First-principles data

Task: estimate the PET-OMAD-S (machine-learned potential) result for TaMg14Ca in P-6m2.
Answer: lowest zone-centre optic mode frequency (negative when imaginary) 69.27 1/cm

Q: What does GFN1-xTB (tight binding) give for SnTi3O8 in C2/m ((001)-plane biaxial strain: +1.2%)?
A: The hole effective mass (harmonic mean over directions) is 0.791 mₑ, the elastic strain energy is 1.625 meV per atom and the average in-plane stress (σxx + σyy)/2 (tensile > 0) is 2.291 GPa.